First-principles data

Formula & Space group & Case & Method & Result \\
\hline
Zr-Nb-Mn compound Zr$_{2}$Nb$_{4}$Mn$_{7}$ & R-3m, no. 166 & (0001) facet, no spin & PBEsol & surface energy per unit area 2.77 J m⁻² \\
MnBe2Sb & P4/nmm & - & r2SCAN+rVV10 & E$_{form}$ -0.03 eV per atom \\
magnesium gallium nitride (Mg$_{3}$Ga$_{2}$N$_{4}$) & P4$_{2}$/n, no. 86 & - & r2SCAN & density ρ 3.99 g cm⁻³; atomization energy per atom 4.06 eV per atom \\
Cu$_{2}$FeGaRh$_{2}$O$_{7}$ & R3m, no. 160 & - & r2SCAN+U & stabilization energy of the most stable spin configuration found, collinear or not, relative to the trial's own configuration 21.1 meV per magnetic atom; stabilisation energy of non-collinear magnetic order at fixed crystal structure 25.7 meV per magnetic atom; angle between moments on the nearest non-collinearly aligned neighbours 120 degrees; energy gain of noncollinear order over the lowest collinear state 21.1 meV per magnetic atom; E(lowest coplanar or collinear) − E(noncoplanar) 0.0 meV per magnetic atom; magnetization allowing for noncollinear spins 0.00 T \\
bismuth platinum titanium oxide (BiPtTiO$_{6}$) & P2$_{1}$2$_{1}$2$_{1}$, no. 19 & - & HSE06+D3 & E$_{form}$ -1.52 eV per atom \\
niobium palladium sulfide (NbPdS$_{3}$) & P-31m, no. 162 & - & r2SCAN+rVV10 & magnetic moment per atom 0.00 μB per atom \\
strontium copper fluoride (SrCu$_{2}$F$_{6}$) & Pbcn, no. 60 & - & r2SCAN & volume 13.3 A^3/atom \\
copper magnesium oxide (CuMg$_{3}$O$_{4}$) & Cmmm, no. 65 & - & r2SCAN+U & calculated minimum direct band gap 2.11 eV \\